- Hg3 Te4 Zn1 (P-43m, no. 215): DFT-LDA (remark: doubtful: it includes the strain energy of another functional's geometry) formation energy -0.18 eV per atom
- Fe3 Ni6 Pd1 (P21/m, no. 11): DFT (PBEsol) formation energy -0.02 eV per atom
- Co2 Fe1 Ni1 (P4mm, no. 99): r2SCAN meta-GGA (remark: doubtful: it includes the strain energy of another functional's geometry) formation energy -0.03 eV per atom
- Mn2 Ni9 Pd1 (P4/mmm, no. 123): DFT (PBEsol) formation energy -0.04 eV per atom
- Cd1 Se2 Zn1 (Pmn21, no. 31): vdW-DF-cx formation energy -0.53 eV per atom
- As1 Ca1 P1 Pd2 (I4mm, no. 107): HSE06 hybrid DFT (remark: doubtful: it includes the strain energy of another functional's geometry) formation energy -0.92 eV per atom
- Cl4 F1 H1 La2 (C2/m, no. 12): rVV10 formation energy -2.61 eV per atom
- Ge3 Nb1 Ta4 (I4/mcm, no. 140): SevenNet-l3i5 (machine-learned potential) formation energy -0.37 eV per atom
- Al2 Hf1 Pd8 (Immm, no. 71): MS-B86bl (remark: doubtful: it includes the strain energy of another functional's geometry) formation energy -0.77 eV per atom
- Hf1 Si1 Ta1 (P4/mbm, no. 127): AM05 formation energy -0.73 eV per atom
- Ag2 B1 In1 Se4 (I-4, no. 82): LAK (remark: doubtful: it includes the strain energy of another functional's geometry) formation energy -0.36 eV per atom
- N2 O1 Zr2 (I4/mmm, no. 139): SevenNet-0 (machine-learned potential) formation energy -2.03 eV per atom
- S3 Se3 Ta2 (Pm, no. 6): PET-OMat-S (machine-learned potential) (remark: doubtful: it includes the strain energy of another functional's geometry) formation energy -0.70 eV per atom
- As1 Cu1 O4 (I41md, no. 109): r2SCAN+D3(BJ) (remark: doubtful: it includes the strain energy of another functional's geometry) formation energy -0.98 eV per atom
- Co1 Cu1 Ge2 Hf2 (P3m1, no. 156): DFT (PBEsol) formation energy -0.65 eV per atom
- Ag6 Cu1 (R-3, no. 148): PET-OMAD-S (machine-learned potential) formation energy 0.05 eV per atom
- Cd1 Hg3 Se5 Zn1 (Imm2, no. 44): SG4 (remark: doubtful: it includes the strain energy of another functional's geometry) formation energy -0.33 eV per atom
- Ho1 K1 S2 (R-3m, no. 166): DFT (PBEsol) (remark: not the ground state) formation energy -1.87 eV per atom
- Hf2RuRh (P4/mmm): HSE06 hybrid DFT (remark: doubtful: it includes the strain energy of another functional's geometry) formation energy -1.03 eV per atom
- Ag2 Cu1 S1 Se3 Ta1 (Cm, no. 8): AM05 (remark: doubtful: it includes the strain energy of another functional's geometry) formation energy -0.45 eV per atom
- Nb1 S6 V2 (Cm, no. 8): PET-OMat-S (machine-learned potential) (remark: doubtful: it includes the strain energy of another functional's geometry) formation energy -0.90 eV per atom
- Ag3 Pd4 (Immm, no. 71): HSE06 hybrid DFT formation energy -0.10 eV per atom
- Ag4 Li1 Pd1 Pt10 (Cmmm, no. 65): OFR2 (remark: doubtful: it includes the strain energy of another functional's geometry) formation energy -0.10 eV per atom
- In2 Mn1 Mo1 O6 (R3, no. 146): DFT (PBEsol) formation energy -1.58 eV per atom
- Cd3 Mg3 Se5 Te1 (Cm, no. 8): AM05 (remark: doubtful: it includes the strain energy of another functional's geometry) formation energy -0.83 eV per atom
- Al5 Co2 Pt2 Ru1 (Amm2, no. 38): SOGGA (remark: doubtful: it includes the strain energy of another functional's geometry) formation energy -0.76 eV per atom
- In3 Ru1 (P42/mnm, no. 136): vdW-DF3-opt2 (remark: doubtful: it includes the strain energy of another functional's geometry) formation energy -0.12 eV per atom
- Al2 Ga2 Rh3 (R-3m, no. 166): PET-OMat-S (machine-learned potential) formation energy -0.77 eV per atom
- As1 Ni2 Se2 (P63/mmc, no. 194): rev-vdW-DF2 formation energy -0.31 eV per atom
- Ge2 La1 Ni1 Ru1 (I-4m2, no. 119): SevenNet-l3i5 (machine-learned potential) formation energy -0.70 eV per atom
- Hg1 O1 (P3221, no. 154): r2SCAN+rVV10 formation energy -0.44 eV per atom [experiment: formation enthalpy -89.54 kJ/mol (red hexagonal)]
- Al5 Co4 V1 (P4/mmm, no. 123): DFT (PBEsol) formation energy -0.53 eV per atom